Simulation summary

Q: What does rev-vdW-DF2 give for HCl adsorbed on Co/Si-terminated CoSi(100) precovered with 8.5 Cl per nm² (1.17 nm² cell) (remark: the surface itself rearranges)?
A: The Bader charge on the adsorbate (net) is -0.01 e, the work function shift upon adsorption is 0.25 eV and the highest-frequency harmonic mode of the adsorbate is 2722 1/cm.